Computed values

formula & space group & system & functional & remark & surface formation energy [J/m2] \\
\hline
Sr2Pt2Al3 & C2/m & (001) surface, 6.5 Å film & LDA & doubtful: it includes the strain energy of another functional's geometry & 1.4 \\
BiGaGe₂ & I4̄2d, no. 122 & (110)-oriented surface, film thickness 6.4 Å & HSE & doubtful: it includes the strain energy of another functional's geometry & 0.6 \\
Cd₂S₃Zn & Pmn2₁, no. 31 & (010)-oriented surface, film thickness 12.1 Å & HSE & - & 0.4 \\
Ge₂PdPt₃ & Pmc2₁, no. 26 & (110)-oriented surface, film thickness 9.9 Å & optB88-vdW & doubtful: it includes the strain energy of another functional's geometry & 1.4 \\
LiAuS2 & C2/m & (100) surface, 6.7 Å film & AM05 & - & 0.2 \\
CuF₄Pb & C2/m, no. 12 & (010)-oriented surface, film thickness 11.5 Å & optPBE-vdW & doubtful: it includes the strain energy of another functional's geometry & 0.5 \\
Au₂Ge₄Y₃ & C2/m, no. 12 & (110)-oriented surface, film thickness 8.0 Å & HSE & doubtful: it includes the strain energy of another functional's geometry & 0.9 \\
AlCuIrTi & F4̄3m, no. 216 & (110)-oriented surface, film thickness 8.5 Å & GGA-PBEsol & - & 2.0 \\
C₂NY₆ & C2/m, no. 12 & (010)-oriented surface, film thickness 7.1 Å & LDA & doubtful: it includes the strain energy of another functional's geometry & 1.6 \\
In₃La₃Rh₂ & P6̄2m, no. 189 & (101̄0)-oriented surface, film thickness 19.8 Å & GGA-PBEsol & - & 1.1 \\
AgTeI & C2/m & (010) surface, 10.5 Å film & HSE & doubtful: it includes the strain energy of another functional's geometry & 0.4 \\
Co4Pt5Zn & P4/mmm & (110) surface, 3.8 Å film & r²SCAN & - & 2.1 \\
Cu₂InMg & P6₃/mmc, no. 194 & (101̄0)-oriented surface, film thickness 11.3 Å & mBEEF & doubtful: it includes the strain energy of another functional's geometry & 1.3 \\
WAg & Cmme & (001) surface, 9.3 Å film & r²SCAN+D3(BJ)-ATM & doubtful: it includes the strain energy of another functional's geometry & 1.4 \\
Br₂Cl₂Cs₂Pb & I4/mmm, no. 139 & (100)-oriented surface, film thickness 11.2 Å & HSE & - & 0.1 \\
CoSc₄ & I4/m, no. 87 & (101)-oriented surface, film thickness 5.9 Å & HSE & doubtful: it includes the strain energy of another functional's geometry & 1.2 \\
Pd6Sb2P & P-62m & (10-10) surface, 12.0 Å film & optB88-vdW & doubtful: it includes the strain energy of another functional's geometry & 0.7 \\
Cu2Al & P-3m1 & (11-20) surface, 8.2 Å film & PBEsol+D3(BJ) & doubtful: it includes the strain energy of another functional's geometry & 2.3 \\
NbNiRh & Amm2, no. 38 & (010)-oriented surface, film thickness 3.6 Å & mBEEF & doubtful: it includes the strain energy of another functional's geometry & 2.4 \\
TaW₃ & Immm, no. 71 & (010)-oriented surface, film thickness 9.0 Å & LDA & doubtful: it includes the strain energy of another functional's geometry & 3.6 \\
Al₇Zn₂ & P3̄1m, no. 162 & (101̄0)-oriented surface, film thickness 12.7 Å & r²SCAN & - & 1.0 \\
uranium boron carbide & Cmcm, no. 63 & (100)-oriented surface, film thickness 5.4 Å & r²SCAN+SOC & doubtful: it includes the strain energy of another functional's geometry & 2.9 \\
AlCoCuTa & F4̄3m, no. 216 & (110)-oriented surface, film thickness 10.5 Å & EAM (force field) & - & 1.3 \\
Mg₂Pd & I4/mcm, no. 140 & (100)-oriented surface, film thickness 6.3 Å & r²SCAN & - & 1.3 \\
ordered Cd₀.₈Zn₀.₂Se₀.₂Te₀.₈ & Cm, no. 8 & (010)-oriented surface, film thickness 8.9 Å & r²SCAN+D4 & doubtful: it includes the strain energy of another functional's geometry & 0.4 \\
NiV & P4/mmm, no. 123 & (110)-oriented surface, film thickness 10.6 Å & optB86b-vdW & doubtful: it includes the strain energy of another functional's geometry & 3.0 \\
Li4SeO5 & C2/c & (001) surface, 3.9 Å film & LDA & doubtful: it includes the strain energy of another functional's geometry & 1.0 \\
Np2Rh2In & P4/mbm & (100) surface, 11.2 Å film & LDA & doubtful: it includes the strain energy of another functional's geometry & 1.8 \\
Bi₂La₃Te & P3̄m1, no. 164 & (112̄0)-oriented surface, film thickness 6.9 Å & MACE-MPA-0 (machine-learned potential) & - & 0.7 \\
Pd₃Se & Cmcm, no. 63 & (100)-oriented surface, film thickness 7.7 Å & GGA-PBEsol & - & 1.5 \\
AgAlAu₂ & P4/mmm, no. 123 & (110)-oriented surface, film thickness 4.4 Å & HISS & doubtful: it includes the strain energy of another functional's geometry & 1.0 \\
Ru2CoNiAl4 & I4/mmm & (100) surface, 8.3 Å film & SevenNet-l3i5 (machine-learned potential) & - & 1.9 \\